compound  space group  case  theory  remark  defect formation energy [eV]
rhombohedral SnSi4Ge5  R3m  neutral germanium vacancy defect (site 4 of 5), 30-atom cell, chemical potentials of the pure elements  LDA  -  2.70
La3YO6  P3m1  neutral O vacancy (site 4 of 6), 30-atom cell, from the pure elements  PBE  -  6.35
LiAlSn2O6  R3  neutral Li vacancy, 40-atom cell, from the pure elements  PBE+D3  doubtful: it includes the strain energy of another functional's geometry  5.84
rock-salt HfN  Fm-3m  neutral N interstitial, 32-atom cell, Hf-rich  WC  doubtful: it includes the strain energy of another functional's geometry  6.44
2H-aluminum phosphide  -  neutral aluminum-on-phosphorus antisite, supercell size: 36 atoms, chemical potential limit: Al-rich  MACE-MPA-0+D3(BJ) (machine-learned potential)  -  2.18
trigonal Co2NiSi6  P-3m1  neutral silicon-on-cobalt antisite, 36-atom cell, chemical potentials of the pure elements  PBE  doubtful: it includes the strain energy of another functional's geometry  3.28
orthorhombic ZrSi2 (zirconium disilicide)  Cmcm  neutral silicon vacancy defect (next to 2 Si and 6 Zr), supercell size: 30 atoms, chemical potential limit: Si-rich  PET-OMAD-S (machine-learned potential)  -  1.28
GaSb  P3m1  neutral H interstitial, 36-atom cell, Sb-rich  PET-OMAD-S+D3(BJ) (machine-learned potential)  -  1.08
rhombohedral Li4Ag2InBi  R3m  neutral silver vacancy defect (next to 1 Bi, 3 In and 10 Li), 32-atom cell, chemical potentials of the pure elements  PBEsol  -  1.03
chalcopyrite MgSnP2  -  neutral magnesium vacancy defect, 32-atom cell, chemical potentials of the pure elements  PBEsol  doubtful: it includes the strain energy of another functional's geometry  4.01
novgorodovaite (CaCH2O3Cl)  -  neutral carbon self-interstitial, 32-atom cell, chemical potentials of the pure elements  r2SCAN+D4  doubtful: it includes the strain energy of another functional's geometry  4.29
orthorhombic SiC (silicon carbide)  Amm2  neutral interstitial hydrogen, +3% biaxial strain in the (001) plane (ordered crystal's axes), 32-atom supercell, Si-rich conditions  PW91  doubtful: it includes the strain energy of another functional's geometry  1.12
trigonal HfPt2Se6  P-3m1  neutral interstitial oxygen, 36-atom cell, chemical potentials of the pure elements  PBE  doubtful: it includes the strain energy of another functional's geometry  -0.88
tetragonal In3P2As  I-4m2  neutral interstitial oxygen, 30-atom cell, chemical potentials of the pure elements  SevenNet-l3i5+D3(BJ) (machine-learned potential)  -  -1.03
orthorhombic ThTiB4  Cmmm  neutral boron vacancy defect (site 1 of 3), 24-atom cell, chemical potentials of the pure elements  PET-MAD-S 1.6 (machine-learned potential)  -  2.88
monoclinic TaNb3N4  Cm  neutral nitrogen vacancy defect (next to 4 Nb and 2 Ta), 24-atom cell, chemical potentials of the pure elements  PET-MAD-S 1.6 (machine-learned potential)  -  3.52
orthorhombic BaO2 (barium peroxide)  Pnma  neutral oxygen vacancy defect (site 2 of 2), supercell size: 24 atoms, chemical potential limit: O-rich  r²SCAN  -  0.66
tetragonal MgAg2SiS4  I-4  neutral silicon-on-sulfur antisite, 32-atom cell, chemical potentials of the pure elements  PET-OMat-S (machine-learned potential)  -  3.42
hexagonal WMo2TaN4  P-6m2  neutral nitrogen vacancy defect (next to 3 Mo and 3 Ta), 32-atom cell, chemical potentials of the pure elements  optB88-vdW  doubtful: it includes the strain energy of another functional's geometry  3.47
monoclinic Sn4GeSeTe4  Cm  neutral selenium-on-tin antisite (site 4 of 4), 30-atom cell, chemical potentials of the pure elements  LDA  doubtful: it includes the strain energy of another functional's geometry  1.26
orthorhombic BaAg2SnSe4  I222  neutral barium vacancy defect, 32-atom cell, chemical potentials of the pure elements  PBE+D3(BJ)  doubtful: it includes the strain energy of another functional's geometry  5.97
monoclinic Hf3ZrC2N2  Pm  neutral nitrogen vacancy defect (next to 5 Hf and 1 Zr), 32-atom cell, chemical potentials of the pure elements  PET-OMat-S (machine-learned potential)  -  3.44
rhombohedral Sn2SeTe  R-3m  neutral tin self-interstitial, 28-atom cell, chemical potentials of the pure elements  PBEsol  -  2.38
cubic CoSb3 (cobalt triantimonide)  Im-3  neutral cobalt vacancy defect, supercell size: 32 atoms, chemical potential limit: Sb-rich  SevenNet-0 (machine-learned potential)  -  0.48